First-principles data

Mn3Al9Si in P63/mmc | r2SCAN | Mn 3d projected DOS at the Fermi level (states/eV per Mn atom): 0.73 | Al 3p projected DOS at the Fermi level (states/eV per Al atom): 0.19 | Si 3p projected DOS at the Fermi level (states/eV per Si atom): 0.18
Mn3Pt12Sn in P4/mmm, No. 123 | r2SCAN | Mn 3d projected DOS at the Fermi level (states/eV per Mn atom): 0.20 | Pt 5d projected DOS at the Fermi level (states/eV per Pt atom): 0.75 | Sn 5s projected DOS at the Fermi level (states/eV per Sn atom): 0.083 | Sn 5p projected DOS at the Fermi level (states/eV per Sn atom): 0.12